{"compound": "amorphous InZnO_x (In/Zn = 1/2)", "system": "mean spectrum of 8 random O atoms, undefected host, quenched structure no. 6, broadening width 1 eV, energies corrected to reproduce the experimental peak in ZnO", "method": "r²SCAN with half a core hole", "remark": "such values missed their lab check; a learned potential made the glass", "onset of the O K-edge absorption (where the cross-section reaches 0.25 Mb) [eV]": 531.47, "centroid of the O K-edge absorption (over 528 to 548 eV) [eV]": 538.57, "peak energy of the O K-edge absorption (the only peak) [eV]": 538.0}
{"compound": "lone Ni adatom on 3% biaxially compressed Ta(110)", "method": "PBEsol", "remark": "the same calculation in r2SCAN+rVV10 missed its lab check on metal adatoms", "adsorption energy from the free atom (negative if bound) [eV]": -5.581}
{"compound": "zinc-blende GaP", "space_group": "F-43m", "system": "Cd on Ga's site", "measured": "GaP (F-43m): defect level above the valence band 0.1 eV (for Cd, acceptor, approximate); GaP (zincblende, F-43m): defect level above the valence band 0.1022 eV (for Cd, acceptor, Ga site)", "method": "DD-RSH-CAM", "remark": "may be too deep; this method missed its lab check", "transition level above valence band (0/-1) [eV]": 0.34, "transition level below conduction band (0/-1) [eV]": 1.97}
{"compound": "Ag(100) + 24.1 F/nm² (adsorbed on the bare surface)", "system": "1.33 nm² slab cell", "method": "r²SCAN+rVV10", "remark": "a rebuilt layer, which a real surface needn't reach", "mean Bader charge (added F bonded to 6 Ag, with at least one of those over 0.6 Å above it) [e]": -0.73, "mean F-Ag bond length (added F bonded to 6 Ag, with at least one of those over 0.6 Å above it) [Å]": 2.430}